Computed values

Within PBEsol on HSE06 geometries, a Ga dangling bond (backed by three N) (charge -1; 0.5 Å into the GaN from the interface at the Ga face (0001) of GaN; nearest its centre are Ga at 0.0 Å, N at 2.0 Å and N at 2.0 Å) in a stack of Si₃N₄ on polar-face GaN (remark: atoms' shifts narrowly missed their lab check; one small model of the interface; the defect has rebonded away from its first site) is found to have an initial-state N 1s binding energy shift due to the defect, for a single atom 3.1 Å from the defect centre of -0.48 eV, a defect-induced initial-state Ga 2p binding-energy shift averaged over 2 atoms 3.2 Å from the defect center of -0.29 eV, a defect-induced ΔEB(Ga 2p) (initial state, averaged over 4 atoms 3.3 Å from the defect center, lower of 2 distinct values there) of -0.26 eV, a defect-induced Ga 2p core-level binding energy shift (initial-state approximation, single atom at 3.3 Å from the defect centre, higher-valued of 2 groups there) of -0.20 eV, an initial-state N 1s core-level shift (CLS) in binding energy due to the defect for a single atom at 3.4 Å from its centre (lower in value of 2 inequivalent sites there) of -0.88 eV and a defect-induced N 1s core-level binding energy shift (initial-state approximation, single atom at 3.4 Å from the defect centre, higher-valued of 2 groups there) of -0.25 eV.
Within PBEsol on r²SCAN geometries, an O vacancy (2.0 Å into the monoclinic HfO2(010) from the electrode's outer plane; nearest its centre are Hf at 2.3 Å, Ti at 2.3 Å and Hf at 2.4 Å) in a stack of m-phase HfO₂(010) film between TiN(001) contacts with 3.7 added oxygen atoms per square nanometer (remark: atoms' shifts narrowly missed their lab check; one small model of the interface; a lower structure may be missing) is found to have a defect-induced N 1s core-level binding energy shift (initial-state approximation, single atom at 3.2 Å from the defect centre, higher-valued of 2 groups there) of 0.05 eV, an initial-state Ti 2p binding energy shift due to the defect, for a single atom 3.2 Å from the defect centre of 0.05 eV and an initial-state O 1s binding energy shift due to the defect, for a single atom 3.5 Å from the defect centre of 0.13 eV.
A Si dangling bond (backed by three N) (charge -1; 5.4 Å into the amorphous Si3N4 from the interface; nearest its centre are Si at 0.0 Å, N at 1.7 Å and N at 1.7 Å) in a stack of SiO₂ on the Si₃N₄ substrate in model 2 was studied in PBEsol on HSE06 geometries (remark: atoms' shifts narrowly missed their lab check; one small model of the interface; the defect has rebonded away from its first site), where its initial-state N 1s binding energy shift due to the defect, for a single atom 3.4 Å from the defect centre equals -0.16 eV and its initial-state N 1s binding energy shift due to the defect, for a single atom 3.6 Å from the defect centre equals -0.27 eV.